Computed values

[MS0] Pt₄Cr in I4/m (remark: not the ground state; doubtful: it includes the strain energy of another functional's geometry): energy of formation = -0.2 eV per atom